Calculated properties

| Formula | Symmetry | System | Functional | Remark | Result |
|---|---|---|---|---|---|
| Sc4ZrAg | P4/mmm | +2.4% biaxial strain in the (001) plane | r2SCAN+SOC | - | electronic density of states near the Fermi level (within about 0.2 eV) 1.398 states/eV per atom |
| cubic PtIr3Al4 | Im-3m | - | HISS | - | electronic density of states near the Fermi level (within about 0.2 eV) 0.275 states/eV per atom |
| orthorhombic V3IrRh | Cmcm | - | optPBE-vdW | doubtful: it includes the strain energy of another functional's geometry | energy difference ΔE with respect to the Cmmm ordered configuration -0.374 meV atom⁻¹ |
| rhombohedral InAl4NAs4 | R3m | cell parameters taken from InAl4NP4 | r2SCAN | - | electronic density of states near the Fermi level (within about 0.2 eV) 0.041 states/eV per atom |
| tetragonal Pd2C | I4/mcm | - | HSE06 | doubtful | wavenumber of the lowest-lying optical phonon at the Brillouin zone centre (negative if imaginary) -323.3 cm⁻¹ |
| monoclinic Ba2SrHgO4 | P2/m | - | PBEsol | - | elastic Debye temperature θ_D 259.2 K |
| monoclinic SrCaFeN2 | C2/m | -0.75% [100] uniaxial strain | AK13 | - | magnetic moment 0.00 μB/atom |
| C6H10Cl4N4Sn | P-1 | at 2 GPa | HSE06+D3 | - | lattice parameter a 6.925 angstrom; cell length b 6.989 angstrom; unit cell dimension c 7.237 angstrom; density 2.171 g/cm3; nearest-neighbor distance averaged over all atoms 1.280 angstrom; shortest H–neighbor distance in the first coordination shell 1.037 angstrom |